Calculated properties

tetragonal Zn₂AuLaGe (1 0 0) (I4mm), 8.5 Å slab
functional: TM
remark: doubtful: it includes the strain energy of another functional's geometry
γ_surf: 1.35 J/m^2

monoclinic In₂Ba₃P₄ (C2/c), arsenic substitutional on phosphorus (AsP) (site 1 of 2), 1 of 16 replaced
functional: r2SCAN
substitution energy: -0.19 eV

Ca2Pd4SnSi3 (P-4m2), Ga substituting for Si (5-fold site), 1 in 12
functional: PBEsol
substitution energy: 0.30 eV

tetragonal PdPtSi (P4/nmm), gallium substitutional on silicon (GaSi), 1 of 8 replaced
functional: PBEsol
near-Fermi-level density of states (DOS, window half-width ≈ 0.4 eV): 0.149 states/eV per atom

trigonal Ge₃Si₂C (11-20) (P3m1), 5.6 Å slab
functional: PBEsol
theoretical band gap: 0.00 eV

tetragonal Au₆Mg (P4/mmm)
functional: AM05
near-Fermi-level density of states (DOS, window half-width ≈ 0.4 eV): 0.283 states/eV per atom

orthorhombic TaZr₃Si₂ (Fmm2), tungsten substitutional on tantalum (WTa), 1 of 6 replaced
functional: TM
remark: doubtful: it includes the strain energy of another functional's geometry
substitution energy: 0.75 eV

L10 PtCo, scandium substitutional on cobalt (ScCo), 1 of 16 replaced
functional: PBEsol
length of lattice vector a: 2.670 angstrom
c-axis lattice parameter: 3.695 angstrom
mean distance between the dopant and its 12 nearest neighbours: 2.711 angstrom
relative change in volume per atom: 1.691 %

tetragonal AgPd₂Ti₂ (1 0 0) (P4/mbm), 7.4 Å slab
functional: HSE06
near-Fermi-level density of states (DOS, window half-width ≈ 0.2 eV): 0.731 states/eV per atom

tetragonal Ir₂HfSc (1 0 0) (I4/mmm), 6.6 Å slab
functional: PBEsol
work function: 4.33 eV

tetragonal LaBa₈ (1 0 0) (I4/mmm), 19.0 Å slab
functional: r2SCAN
γ_surf: 0.40 J/m^2

monoclinic AlGa₂Sr₂ (C2/m)
functional: SOGGA
remark: doubtful: it includes the strain energy of another functional's geometry
formation enthalpy: -0.38 eV/atom

monoclinic GaIn₆P₄As₃ (Cm)
functional: r2SCAN
theoretical max. energy gap near EF: 0.445 eV
theoretical E_gap (HOMO-LUMO): 0.445 eV

tetragonal ZrBaO₃ (I4/mcm), vanadium substitutional on zirconium, 1 of 8 replaced
functional: HSE06
remark: doubtful
theoretical max. energy gap near EF: 3.071 eV
experimental value: undoped ZrBaO3 (cubic perovskite, Pm-3m): band gap = 5.3 eV

hexagonal SnTi₄C₂P (P-6m2)
functional: r2SCAN
near-Fermi-level density of states (DOS, window half-width ≈ 0.4 eV): 0.368 states/eV per atom

ScHfSn (P4/nmm), (100) surface, 6.3 Å film
functional: PBEsol
work function: 3.67 eV

tetragonal La₂AsSe (1 1 0) (P4/mmm), 6.1 Å slab
functional: r²SCAN+SOC
near-Fermi-level density of states (DOS, window half-width ≈ 0.2 eV): 0.492 states/eV per atom

orthorhombic CsO (1 1 0) (Cmce), 8.0 Å slab
functional: r²SCAN+D4
IP: 2.03 eV

monoclinic Nb₂Ba₂O₇ (1 1 0) (C2/m), 18.6 Å slab
functional: HSE06
theoretical band gap: 5.58 eV

A15 Nb3Al (Pm-3n), Ni substituting for Al, 1 in 8
functional: OFR2
remark: doubtful: it includes the strain energy of another functional's geometry
substitution energy: 0.54 eV

hexagonal Mo₂STe₃ (P-6m2), niobium substitutional on molybdenum (NbMo) (site 1 of 3), 1 of 12 replaced
functional: r2SCAN
remark: doubtful: it includes the strain energy of another functional's geometry
substitution energy: -1.60 eV

Z phase (CrNbN)
functional: PBEsol
near-Fermi-level density of states (DOS, window half-width ≈ 0.4 eV): 0.394 states/eV per atom

hexagonal WSi₂ (P6₂22), rhodium substitutional on tungsten (RhW), 1 of 9 replaced
functional: r²SCAN+rVV10
substitution energy: 1.07 eV

monoclinic Ge₂SnF₈ (C2/m)
functional: rev-vdW-DF2
formation enthalpy: -2.30 eV/atom